DFT results

## ZnPt2SrGe, (100)-oriented film, thickness: approx. 9 Å, indexing: ordered cell, substitution: Ni for outermost Pt
r²SCAN results
work function φ: 3.47 eV

## (001) Zn2Ti3O surface in P4_132, 10.1 Å slab
HISS results
work function φ: 3.73 eV

## (110) AlZnCuPd surface in F-43m, 6.3 Å slab
HSE06 results
remark: doubtful: the k-mesh, or the interpolation on it, may be too coarse
work function φ: 4.71 eV

## (010) honeycomb layered Na3SbCo2O6 surface, 4.5 Å slab
BLYP results
work function φ: 3.04 eV

## Ta2MoN3 in Pmc21, (110) surface, 8.2 Å film
HSE06 results
work function φ: 3.75 eV

## (001) InTa4Se4S4 surface in F-43m, 5.2 Å slab
r²SCAN results
work function φ: 4.57 eV

## (010) Al2PdPt2Zr3Mg surface in Amm2, 6.2 Å slab
BEEF-vdW results
work function φ: 3.96 eV

## (100) WTa2B2 surface in P4/mbm, 12.1 Å slab
r²SCAN results
work function φ: 4.27 eV

## Zr3Ga3Al, (100) film, about 10 Å thick (on the ordered crystal's own axes), with Cd for the outermost Al
HSE06 results
work function φ: 3.88 eV

## (100) MoTiN surface in P4/nmm, 6.1 Å slab
MS1 results
work function φ: 3.41 eV

## (010) CoMgAs surface in Pnma, 3.9 Å slab
LDA results
work function φ: 4.11 eV

## (10-10) TiZrGe surface in P-62m, 12.2 Å slab
r²SCAN results
work function φ: 3.59 eV